compound	space group	system	method	remark	isotropic ²⁹Si hyperfine coupling a [MHz]	axial ²⁹Si hyperfine coupling b (A∥ = a + 2b) [MHz]
4H-SiC	P63mc	Be on Si's site next to Ti on Si's site, 4H polytype, charge -1, spin 1/2, on the hexagonal site of Si and the quasi-cubic site of Si, about C1 symmetry, nucleus: Si with 4 C at 1.86 to 1.90 Å, 1.86 Å from the atom with the most spin, the highest in isotropic coupling's size of 3 such	r2SCAN on HSE06 geometries	the isotropic part lacks core polarization	25.6	-0.81
diamond cubic Si	Fd-3m	Te on Si's site next to Zn on Si's site, charge +1, spin 1/2, about Cs symmetry, nucleus: Si with 4 Si at 2.35 to 2.36 Å, 3.78 Å from the atom with the most spin, mean of 2 alike	DD-PBE0 on HSE06 geometries	probably depends on the cell's size; the isotropic part lacks core polarization	-2.56	-2.13
α-quartz SiO2	P3221	Hf on Si's site next to Zr on Si's site, charge +1, spin 1/2, about C1 symmetry, nucleus: Si with 4 O at 1.59 to 1.63 Å, 3.53 Å from the atom with the most spin	DD-PBE0 on HSE06 geometries	the isotropic part lacks core polarization	1.97	-0.34
ordered Hf0.5Zr0.5O2	Pc	Si_Hf-Si_Hf, polar orthorhombic phase, Hf and Zr in alternate (001) planes, charge -1, spin 1/2, about C1 symmetry, nucleus: Si with 4 O at 1.66 to 1.70 Å, part of the defect, 3.55 Å from the atom with the most spin	hybrid DFT (HSE06)	this charge is never the stable one; the isotropic part lacks core polarization	0.42	-0.29
zircon-type hafnium(IV) silicate	-	vanadium at the Hf position, charge 0, spin 1/2, about D2d symmetry, nucleus: Si with 4 O at 1.63 Å, 3.55 Å from the atom with the most spin, mean of 4 alike	r2SCAN on HSE06 geometries	the isotropic part lacks core polarization	1.31	0.21
alpha-aluminum(III) oxide	R-3c	N_O-Si_Al, charge -1, spin 1/2, about C1 symmetry, nucleus: Si with 1 N at 1.68 Å and 2 O at 1.76 to 1.77 Å, part of the defect and with the most spin	r2SCAN on HSE06 geometries	this charge is never the stable one; the isotropic part lacks core polarization	-2048	-58.1
zincblende Si0.5Ge0.5	F-43m	point defect Cd_Si, an ordered alloy, charge 0, spin 1, about C3v symmetry, nucleus: Si with 4 Ge at 2.40 Å, 5.96 Å from the atom with the most spin, mean of 6 alike	hybrid DFT (HSE06)	the ground state is unsure; probably depends on the cell's size; the isotropic part lacks core polarization	-2.63	-1.27
β-trisilicon tetranitride	-	point defect Rh_i, charge +2, spin 1/2, about Ci symmetry, nucleus: Si with 4 N at 1.70 to 1.78 Å, 2.81 Å from the atom with the most spin, mean of 2 alike	hybrid DFT (HSE06)	the isotropic part lacks core polarization	-0.28	-0.72
monoclinic zirconium(IV) oxide	P21/c	Si_Zr-Y_Zr, charge 0, spin 1/2, about C1 symmetry, nucleus: Si with 4 O at 1.63 to 1.69 Å, part of the defect, 3.23 Å from the atom with the most spin	PBEsol on HSE06 geometries	a lower, rearranged state exists; the isotropic part lacks core polarization	0.42	-0.25